Computed values

r²SCAN+rVV10 predicts that an isolated slab with 8 metal-atom layers built from bulk non-polar Pbcn ZrO₂ in the (011) orientation (top and bottom surfaces each with 3 H₂O added per 38 Å², Miller indices of the 5.0 × 5.6 × 5.2 Å cell) (remark: not checked against measurements; the Pbcn crystal isn't quite a minimum; sensitive to the arrangement of H) has a cation Bader charge averaged over cation layer 1 (layer 1 at the face with the higher vacuum level) of 2.70 e, a cation Bader charge averaged over cation layer 2 (layer 1 at the face with the higher vacuum level) of 2.69 e, a cation Bader charge averaged over cation layer 3 (layer 1 at the face with the higher vacuum level) of 2.68 e, a cation Bader charge averaged over cation layer 4 (layer 1 at the face with the higher vacuum level) of 2.69 e, a cation Bader charge averaged over cation layer 5 (layer 1 at the face with the higher vacuum level) of 2.69 e and a cation Bader charge averaged over cation layer 6 (layer 1 at the face with the higher vacuum level) of 2.68 e.
r²SCAN+rVV10 gives a cubic-derived (Fm-3m) HfO₂ (100) film with 4 layers of metal ions and vacuum on both sides (pristine surface) (remark: not checked against measurements; the film left that phase as it relaxed, and what it became depends on the search) a layer-averaged cation Bader charge (cation layer 1 from the surface, mean of top and bottom) of 2.58 e and a layer-averaged cation Bader charge (cation layer 2 from the surface, mean of top and bottom) of 2.64 e.
r²SCAN+rVV10 gives an M-phase (P21/c) Hf₀.₅Zr₀.₅O₂ (001) film with 6 layers of metal ions and vacuum on both sides (Hf and Zr ordered on alternate planes, bare slab biaxially strained by +3%) (remark: not checked against measurements) a layer-averaged cation Bader charge (cation layer 1 from the surface, mean of top and bottom) of 2.60 e, a layer-averaged cation Bader charge (cation layer 2 from the surface, mean of top and bottom) of 2.66 e and a layer-averaged cation Bader charge (cation layer 3 from the surface, mean of top and bottom) of 2.66 e.
r²SCAN+rVV10 predicts that a free-standing (100) film of 10 cation layers cut from brookite (Pbca) TiO2 (indexed on a 9.2 × 5.4 × 5.1 Å cell, bare) (remark: not checked against measurements) has a layer-averaged cation Bader charge (cation layer 1 from the surface, mean of top and bottom) of 2.24 e, a layer-averaged cation Bader charge (cation layer 2 from the surface, mean of top and bottom) of 2.35 e, a layer-averaged cation Bader charge (cation layer 3 from the surface, mean of top and bottom) of 2.35 e, a layer-averaged cation Bader charge (cation layer 4 from the surface, mean of top and bottom) of 2.35 e and a layer-averaged cation Bader charge (cation layer 5 from the surface, mean of top and bottom) of 2.35 e.